Calculated properties

CCSD(T)//ωB97X-D3(BJ) run on the gas-phase dissociative ionization e⁻ + InMe(nPr) → InMe⁺ + nPr + 2 e⁻ (remark: not checked against measurements) finished: thermodynamic threshold energy at 0 K = 8.32 eV
ωB97M-V//ωB97X-D3(BJ) run on the gas-phase dissociative electron attachment e⁻ + AsH(CF3) → AsH⁻ + CF3 (remark: not checked against measurements) finished: thermodynamic threshold energy at 0 K = 1.53 eV